First-principles data

Bi1 K4 Na2 Sb1 [P-6m2, no. 187], -1.2% [1-100] uniaxial strain | r2SCAN | strain energy Es 0.545 meV per atom | stress along the uniaxial loading direction (positive for tension) -0.365 GPa
Cl6 In2 K1 La1 [R3, no. 146] | PBEsol | lattice parameter along the a axis 7.783 angstrom | volumetric mass density 3.053 g/cm^3 | avg. NN distance rNN 2.862 angstrom
Ge1 Li2 S4 Sn1 [Cm, no. 8], ε_biax = -0.5% in the (100) plane | LAK (remark: doubtful) | orientationally averaged effective hole mass (harmonic average) 0.719 m_e
Cu1 Si1 Zr1 [P63/mmc, no. 194] | HSE12s | atomic volume 16 Å^3/atom
SbOBr [P4/nmm], +1.5% biaxial strain in the (001) plane | vdW-DF-cx (remark: doubtful: it relaxed to a cell whose proportions differ from the given one's by over 8%) | average electron effective mass 0.42 m_e
cubic perovskite SrTaO3 [Pm-3m, no. 221] | PBEsol | density of states N(E) averaged over approximately EF ± 0.2 eV 0.224 states/eV per atom
Ba2 Lu2 O5 [Ima2, no. 46], ε_biax = +1.5% in the (100) plane | PBEsol (remark: doubtful) | orientationally averaged effective hole mass (harmonic average) 0.866 m_e
Au1 V1 [P4/mmm, no. 123] | LDA (remark: not the ground state; doubtful) | lowest optical-branch frequency at the BZ center (negative for an imaginary mode) 162.0 1/cm
Ca1 Co1 Ni1 Si2 [P42/mmc, no. 131] | PBEsol | atomic volume 15 Å^3/atom
cubic silver phosphate, +1.6% [001] uniaxial strain | HSE06 | strong optical absorption onset E_onset at 10 μm⁻¹ 5.171 eV | optical reflectivity at a wavelength of 589 nm 8.656 % | n(589 nm) 1.834 | extinction coefficient at 589 nm 0.009 | n(193 nm) 2.163 | extinction coefficient at 193 nm 0.459 [lab value: unstrained Ag3PO4 (cubic H2_1, P-43n): refractive index = 1.975 (at 589 nm)]
Al6 O12 Pb4 Te1 [I-43m, no. 217] | mBJ | average electron effective mass 1.13 m_e
rhenium hexafluoride (ReF6) [R-3, no. 148], keeping the MnF6 lattice | GAM | density of states N(E) averaged over approximately EF ± 0.2 eV 0.948 states/eV per atom | spin polarisation of the electronic states near the Fermi level 100 % | largest single-site spin moment (m_max) 0.803 Bohr magnetons
ZrSn2PtS8 [P3m1], +3% uniaxial strain along [1-100] | r2SCAN+rVV10 | orientationally averaged effective hole mass (harmonic average) 3.013 m_e | strain energy Es 8.149 meV per atom | stress along the uniaxial loading direction (positive for tension) 4.016 GPa
Mo2 Nb1 S8 Zr1 [P-6m2, no. 187] | vdW-DF3-opt1 | density of states N(E) averaged over approximately EF ± 0.4 eV 0.322 states/eV per atom
Ag1 Sb4 Sn5 [I4/mmm, no. 139] | PET-OMat-S (machine-learned potential) | incompressibility 51 GPa
Ge2 S1 Te1 [R3m, no. 160], ε_biax = +0.75% in the (0001) plane | MACE-MPA-0 (machine-learned potential) | atomic volume 25 Å^3/atom
W2RuNi [P4/mmm] | PET-OMat-S (machine-learned potential) | incompressibility 275 GPa
HgCrF6 [R-3] | r2SCAN | calculated electronic band gap 0.0 eV
Ag1 Cu1 Ga1 Y1 [F-43m, no. 216] | PBEsol | atomic volume 18 Å^3/atom
anatase-type SnO2 [I41/amd] | r2SCAN | calculated direct gap Eg,dir 2.744 eV [lab value: SnO2 (P42/mnm): band gap = 3.7 eV (n-type)]
TiHf3S6Se2 [R-3m] | PBEsol | calculated electronic band gap 0.0 eV
Ag1 Cu2 Sc2 [I4/mmm, no. 139] | vdW-DF | density of states N(E) averaged over approximately EF ± 0.2 eV 0.645 states/eV per atom
Al3 Ga1 P4 [Pmm2, no. 25], ε_biax = +1.5% in the (100) plane | PBEsol | first-shell Ga bond distance (max.) 2.387 angstrom | strain component in the direction normal to (100) -0.876 %
Lu2 O2 Sb1 [I4/mmm, no. 139] | WC (remark: doubtful: it includes the strain energy of another functional's geometry) | formation enthalpy -2.7 eV per atom
Ag1 Bi1 Sb2 Te4 [Cmmm, no. 65] | AM05 (remark: doubtful: it includes the strain energy of another functional's geometry) | total energy with respect to the I4/mmm-ordered phase -20.95 meV per atom
Se8 Sn2 Ti1 W1 [C2/m, no. 12] | TPSS | density of states N(E) averaged over approximately EF ± 0.4 eV 0.497 states/eV per atom
H6 Pd1 Rb2 [Fm-3m, no. 225], ε_biax = +0.5% in the (001) plane | GW (G0W0 from r2SCAN) | calculated direct gap Eg,dir 6.185 eV
C10H8Br2Cl2N2Pd [P-1], at 0.5 GPa | r2SCAN+D3(BJ)-ATM | calculated electronic band gap 2.8 eV
MgCa [Pm-3m] | MS-B86bl | atomic volume 33 Å^3/atom
Ca4MgTe5 [R-3m], at 3 GPa | HSE06 | lattice parameter along the a axis 4.350 angstrom | cell length c 53.48 angstrom | volumetric mass density 4.675 g/cm^3 | avg. NN distance rNN 3.063 angstrom | minimum distance from Te to its nearest neighbors 2.964 angstrom | first-shell Te bond distance (max.) 3.125 angstrom
Hg2 Mg2 S3 Te1 [P4mm, no. 99] | PBEsol+D3(BJ) | density of states N(E) averaged over approximately EF ± 0.2 eV 0.179 states/eV per atom
Ca2LaPt2PdGa3 [Amm2], at 9 GPa | LDA | calculated electronic band gap 0.0 eV